DFT results

At the rev-vdW-DF2 level, the reaction Ni(iPr-dad)2* → Ni(iPr-dad)* + iPr-dad* on Al/Ni-terminated NiAl(110) precovered with 1.8 CH3CH(CH2)CH3 per nm² (1.64 nm² cell, iPr-dad: 1,4-diisopropyl-1,4-diazabutadiene) (remark: DFT didn't follow the whole path) shows a Ni-N separation at the saddle point for the dissociating bond of 2.71 angstrom, an absolute value of the transition-state imaginary frequency, frozen slab of 60 cm-1, a net Bader charge on the adsorbate in the activated complex of -1.29 e and a ZPVE correction to the forward barrier height of -0.06 eV.